Simulation summary

According to r2SCAN meta-GGA, B2O7SrTi2 in R32, No. 155 has a max. atomic spin moment m_s of 0.917 μB.
At the DFT-LDA level, Al3O6V in R3, No. 146 ((0001)-plane biaxial strain: +2%) shows a max. atomic spin moment m_s of 1.776 μB.
According to r2SCAN meta-GGA, CuO6Sr3V in R-3c, No. 167 has a max. atomic spin moment m_s of 0.000 μB.
At the DFT (PBE) level, FeGa10Y3 in Pmmm, No. 47 shows a max. atomic spin moment m_s of 1.420 μB.
According to DFT (PBE), CaFe10Si2 in P4/nmm, No. 129 has a max. atomic spin moment m_s of 2.430 μB.
According to BLYP, Mn2SeTe in P-6m2, No. 187 ((11-20)-plane biaxial strain: +0.5%) has a max. atomic spin moment m_s of 3.933 μB.
At the r2SCAN meta-GGA level, B2CoFe in P21/m, No. 11 (remark: doubtful) shows a max. atomic spin moment m_s of 1.370 μB.
According to AM05, MnSe2Zn in P3m1, No. 156 ((11-20)-plane biaxial strain: -0.8%) has a max. atomic spin moment m_s of 4.638 μB, a strain energy E_s of 0.796 meV per atom and an average in-plane stress (tensile positive) of -0.638 GPa.
According to r2SCAN meta-GGA, Cr3O18Se6Tl2 in P1, No. 1 has a max. atomic spin moment m_s of 3.610 μB.
According to rVV10, a sheet of CrPS4 has a max. atomic spin moment m_s of 2.780 μB.
At the PBE+U level, CoCsO9P3 in P1, No. 1 shows a max. atomic spin moment m_s of 2.780 μB.
According to LDA+U, FeO4Sb in F222, No. 22 has a max. atomic spin moment m_s of 4.005 μB.
According to DFT (PBEsol), Cl2EuHfO2 in P4mm, No. 99 has a max. atomic spin moment m_s of 6.514 μB.